Simulation summary

Crystal & Case & Theory & Remark & Result \\
\hline
amorphous In-Ga-Zn-O (In:Ga:Zn = 10:1:1) & In atom (bonded to 6 O; 3.82 Å from the defect) at interstitial H (charge +1; as a hydroxyl; nearest metals Zn at 2.2 Å, In at 2.5 Å, In at 2.6 Å, In at 2.7 Å and In at 2.9 Å) & r²SCAN & such values missed their lab check, which had only other elements; a learned potential made the glass & quadrupole coupling C_Q of ¹¹⁵In -236 MHz; field-gradient asymmetry η 0.60 \\
low-density amorphous InGaZnO$_4$ (4.75 g/cm³) & In atom (bonded to 4 O; to 5 O without the defect; 2.28 Å from the defect) at an O vacancy (charge +2; the missing O was bonded to 2 In and 2 Zn; nearest metals Zn at 1.9 Å, Zn at 2.3 Å, In at 2.3 Å, In at 3.0 Å and Zn at 3.3 Å) & r²SCAN & such values missed their lab check, which had only other elements; a learned potential made the glass; the structure isn't a minimum in HSE06; includes a lasting rearrangement of the glass & quadrupole coupling C_Q of ¹¹⁵In -180 MHz; field-gradient asymmetry η 0.26 \\
amorphous In-Ga-Zn-O (In:Ga:Zn = 3:1:2) & In atom (bonded to 5 O; 3.54 Å from the defect) at interstitial H (charge -1; as H on metal; nearest metals Ga at 1.6 Å, In at 2.2 Å, Zn at 3.2 Å, Zn at 3.3 Å and Zn at 3.3 Å) & r²SCAN & such values missed their lab check, which had only other elements; a learned potential made the glass; usually not the lowest form at this charge; the sign means little, as η is near 1 & quadrupole coupling C_Q of ¹¹⁵In 197 MHz; field-gradient asymmetry η 0.99 \\
amorphous In-Ga-Zn-O (In:Ga:Zn = 3:1:1) & In atom (neighbours O at 2.13, 2.16, 2.20, 2.26 and 2.57 Å; H at 1.79 Å; nearest metal Ga at 3.01 Å; 1.79 Å from the defect) at interstitial H (charge -1; as H on metal; nearest metals In at 1.8 Å, Ga at 1.8 Å, In at 3.1 Å, Ga at 3.1 Å and In at 3.4 Å) & LAK on r2SCAN geometries & such values missed their lab check, which had only other elements; a learned potential made the glass; usually not the lowest form at this charge & quadrupole coupling C_Q of ¹¹⁵In -305 MHz; field-gradient asymmetry η 0.23 \\
amorphous In-Ga-Zn-O (In:Ga:Zn = 1:1:4) & In atom (bonded to 5 O; 3.80 Å from the defect) at an O vacancy (charge +2; the missing O was bonded to 2 In and 2 Zn; nearest metals Zn at 2.4 Å, In at 2.4 Å, In at 2.4 Å, Zn at 2.9 Å and Zn at 3.4 Å) & LAK on r2SCAN geometries & such values missed their lab check, which had only other elements; a learned potential made the glass & quadrupole coupling C_Q of ¹¹⁵In -249 MHz \\
amorphous In-Ga-Zn-O (In:Ga:Zn = 1:3:2) & In atom (bonded to 6 O; to 5 O without the defect; 2.66 Å from the defect) at interstitial H (charge -1; as a hydroxyl; nearest metals Ga at 2.4 Å, In at 2.7 Å, In at 2.8 Å, Ga at 3.1 Å and Zn at 3.4 Å) & HSE06 on r2SCAN geometries & such values missed their lab check, which had only other elements; a learned potential made the glass; metals trap two of the electrons, and in HSE06 such forms are almost never as stable as charge +1 & quadrupole coupling C_Q of ¹¹⁵In -125 MHz \\
amorphous In-Ga-Zn oxide (In:Ga:Zn = 2:1:2) & In atom (bonded to 4 O at 2.00 to 2.11 Å) (the higher in coupling of 2 such), defect-free, quenched sample 1 & r2SCAN with semicore states & such values missed their lab check, which had only other elements; a learned potential made the glass & quadrupole coupling C_Q of ¹¹⁵In -204 MHz \\
amorphous indium zinc oxide with an atomic In:Zn ratio of 1:3 & In atom (bonded to 5 O; 3.98 Å from the defect) at interstitial H (charge -1; as H on metal; nearest metals In at 2.0 Å, In at 2.1 Å, Zn at 2.4 Å, Zn at 2.6 Å and Zn at 2.7 Å) & r²SCAN & such values missed their lab check, which had only other elements; a learned potential made the glass; usually not the lowest form at this charge & quadrupole coupling C_Q of ¹¹⁵In -287 MHz; field-gradient asymmetry η 0.70 \\
amorphous In-Ga-Zn-O (In:Ga:Zn = 4:2:3) & In atom (bonded to 6 O; 3.57 Å from the defect) at interstitial H (charge -1; as H on metal; nearest metals In at 1.8 Å, Zn at 2.3 Å, In at 2.8 Å, Zn at 3.0 Å and Zn at 3.1 Å) & r²SCAN & such values missed their lab check, which had only other elements; a learned potential made the glass; usually not the lowest form at this charge & quadrupole coupling C_Q of ¹¹⁵In -95 MHz; field-gradient asymmetry η 0.78 \\
amorphous In-Ga-Zn oxide (In:Ga:Zn = 5:1:3) & In atom (bonded to 6 O; 2.64 Å from the defect) at interstitial H (charge +1; as a hydroxyl; nearest metals Zn at 2.4 Å, In at 2.6 Å, Ga at 2.6 Å, In at 2.8 Å and In at 3.1 Å) & LAK on r2SCAN geometries & such values missed their lab check, which had only other elements; a learned potential made the glass & quadrupole coupling C_Q of ¹¹⁵In 170 MHz \\
amorphous In-Ga-Zn oxide (In:Ga:Zn = 1:4:1) & In atom (bonded to 6 O; 3.68 Å from the defect) at interstitial H (charge -1; as a hydroxyl; nearest metals Ga at 2.4 Å, Ga at 2.4 Å, Ga at 2.5 Å, In at 2.7 Å and In at 2.9 Å) & r²SCAN & such values missed their lab check, which had only other elements; a learned potential made the glass; metals trap two of the electrons, and in HSE06 such forms are almost never as stable as charge +1; includes a lasting rearrangement of the glass & quadrupole coupling C_Q of ¹¹⁵In -82 MHz; field-gradient asymmetry η 0.38 \\
amorphous In-Ga-Zn-O (In:Ga:Zn = 2:2:1) & In atom (bonded to 5 O at 2.08 to 2.28 Å), defect-free, melt-quenched sample 1 & r²SCAN & such values missed their lab check, which had only other elements; a learned potential made the glass & quadrupole coupling C_Q of ¹¹⁵In -249 MHz; field-gradient asymmetry η 0.70 \\
amorphous In2O3 & In atom (bonded to 6 O at 2.07 to 2.34 Å) (the lower in coupling of 2 such), defect-free, quenched sample 1 & LAK on r2SCAN geometries & such values missed their lab check, which had only other elements; a learned potential made the glass & quadrupole coupling C_Q of ¹¹⁵In -140 MHz \\
amorphous In-Ga-Zn oxide (In:Ga:Zn = 5:1:6) & In atom (bonded to 5 O at 2.08 to 2.33 Å), defect-free, quenched sample 3 & LAK on r2SCAN geometries & such values missed their lab check, which had only other elements; a learned potential made the glass & quadrupole coupling C_Q of ¹¹⁵In -210 MHz \\
amorphous In-Ga-Zn-O (In:Ga:Zn = 2:1:1) & In atom (bonded to 6 O at 2.09 to 2.26 Å), defect-free, melt-quenched sample 3 & r²SCAN & such values missed their lab check, which had only other elements; a learned potential made the glass & quadrupole coupling C_Q of ¹¹⁵In 143 MHz; field-gradient asymmetry η 0.27 \\
amorphous In-Ga-Zn-O (In:Ga:Zn = 4:1:1) & In atom (bonded to 6 O; 3.79 Å from the defect) at interstitial H (charge -1; as H on metal; nearest metals In at 1.8 Å, In at 2.1 Å, Zn at 2.2 Å, Zn at 2.8 Å and Ga at 3.0 Å) & LAK on r2SCAN geometries & such values missed their lab check, which had only other elements; a learned potential made the glass; the structure isn't a minimum in HSE06; usually not the lowest form at this charge & quadrupole coupling C_Q of ¹¹⁵In 341 MHz \\
amorphous indium gallium oxide with an atomic In:Ga ratio of 2:1 & In atom (bonded to 4 O at 2.02 to 2.21 Å), defect-free, melt-quenched sample 1 & r²SCAN & such values missed their lab check, which had only other elements; a learned potential made the glass & quadrupole coupling C_Q of ¹¹⁵In -376 MHz; field-gradient asymmetry η 0.61 \\
amorphous indium gallium oxide with an atomic In:Ga ratio of 1:2 & In atom (bonded to 5 O; 3.90 Å from the defect) at an O vacancy (charge +2; the missing O was bonded to 1 In and 2 Ga; nearest metals In at 1.9 Å, Ga at 2.0 Å, Ga at 2.1 Å, In at 3.3 Å and In at 3.4 Å) & HSE06 on r2SCAN geometries & such values missed their lab check, which had only other elements; a learned potential made the glass; includes a lasting rearrangement of the glass & quadrupole coupling C_Q of ¹¹⁵In 277 MHz \\
amorphous indium gallium oxide with an atomic In:Ga ratio of 3:1 & In atom (neighbours O at 2.11, 2.14, 2.15, 2.21, 2.34 and 2.40 Å; nearest metal In at 3.24 Å; 2.05 Å from the defect) at an O vacancy (charge +2; the missing O was bonded to 2 In and 1 Ga; nearest metals In at 2.1 Å, Ga at 2.4 Å, In at 2.8 Å, In at 3.1 Å and In at 3.5 Å) & r²SCAN & such values missed their lab check, which had only other elements; a learned potential made the glass; includes a lasting rearrangement of the glass & quadrupole coupling C_Q of ¹¹⁵In 129 MHz; field-gradient asymmetry η 0.64 \\
amorphous indium zinc oxide with an atomic In:Zn ratio of 1:1 & In atom (bonded to 5 O; 2.59 Å from the defect) at interstitial H (charge -1; as a hydroxyl; nearest metals Zn at 2.4 Å, Zn at 2.5 Å, In at 2.5 Å, In at 2.6 Å and In at 2.7 Å) & HSE06 on r2SCAN geometries & such values missed their lab check, which had only other elements; a learned potential made the glass; it may ionize in a larger cell; metals trap two of the electrons, and in HSE06 such forms are almost never as stable as charge +1; includes a lasting rearrangement of the glass & quadrupole coupling C_Q of ¹¹⁵In -140 MHz \\
amorphous In-Ga-Zn-O (In:Ga:Zn = 1:1:2) & In atom (bonded to 6 O at 2.13 to 2.28 Å), defect-free, melt-quenched sample 6 & r2SCAN with semicore states & such values missed their lab check, which had only other elements; a learned potential made the glass & quadrupole coupling C_Q of ¹¹⁵In -232 MHz \\
amorphous In-Ga-Zn-O (In:Ga:Zn = 1:3:6) & In atom (bonded to 5 O; to 6 O without the defect; 2.59 Å from the defect) at an O vacancy (charge +2; the missing O was bonded to 1 In, 2 Ga and 1 Zn; nearest metals Zn at 2.3 Å, In at 2.6 Å, Ga at 2.8 Å, Ga at 2.9 Å and Ga at 3.1 Å) & r²SCAN & such values missed their lab check, which had only other elements; a learned potential made the glass & quadrupole coupling C_Q of ¹¹⁵In 362 MHz; field-gradient asymmetry η 0.81 \\
amorphous indium gallium oxide with an atomic In:Ga ratio of 1:1 & In atom (bonded to 6 O at 2.10 to 2.47 Å), defect-free, melt-quenched sample 1 & r2SCAN with semicore states & such values missed their lab check, which had only other elements; a learned potential made the glass; the sign means little, as η is near 1 & quadrupole coupling C_Q of ¹¹⁵In 169 MHz \\
amorphous In-Ga-Zn-O (In:Ga:Zn = 2:3:1) & In atom (neighbours O at 2.07, 2.08, 2.11, 2.20, 2.27 and 2.35 Å; nearest metal In at 3.03 Å; 3.05 Å from the defect) at interstitial H (charge +1; as a hydroxyl; nearest metals In at 2.7 Å, In at 2.8 Å, In at 2.9 Å, In at 2.9 Å and In at 3.0 Å) & LAK on r2SCAN geometries & such values missed their lab check, which had only other elements; a learned potential made the glass & quadrupole coupling C_Q of ¹¹⁵In 190 MHz; field-gradient asymmetry η 0.36 \\